Within vdW-DF-cx, tetragonal K2CrCl2Br2 in I4/mmm, no. 139 is found to have a total magnetic moment per atom of 0.57 Bohr magnetons per atom.

Within SevenNet-0 (machine-learned potential), tetragonal intermetallic MnFe2Sn in P4/mmm, no. 123 (remark: doubtful: it relaxed to a cell whose proportions differ from the given one's by over 8%) is found to have a volume per atom of 13.8 Å3/atom.

rhombohedral gold bromide (AuBr3) in R-3m, no. 166 was studied in MS2, where its average DOS within approximately ±0.2 eV of the Fermi level equals 0.394 states/eV per atom and its mean Fermi speed equals 2.016 10⁵ m/s.

Al6Se5S in P3m1 (at 2 GPa) was studied in LDA, where its calculated lowest direct bandgap equals 1.934 eV.

Ti2PtNiCu2Al2 in P-4m2 was studied in r2SCAN, where its average DOS within approximately ±0.2 eV of the Fermi level equals 0.435 states/eV per atom, its Hill shear modulus equals 59.13 GPa, its VRH-averaged elastic modulus E equals 159.2 GPa, its elastic constant C11 equals 279.5 GPa, its elastic constant C12 equals 75.83 GPa and its elastic constant C13 equals 157.6 GPa.

Within HSE06, tetragonal cobalt tin fluoride (CoSnF6) in I4/m, no. 87 (in the ferromagnetic phase) is found to have a total magnetic moment per atom of 0.38 Bohr magnetons per atom.

cubic iron indium nitride (Fe6In2N) in Fm-3m, no. 225 was studied in PBEsol+SOC, where its calculated band gap Eg equals 0.00 eV.

CrGaB2O6 in R-3 (+1.5% uniaxial strain along [0001]) was studied in PET-OMat-S (machine-learned potential), where its volume per atom equals 9.1 Å3/atom.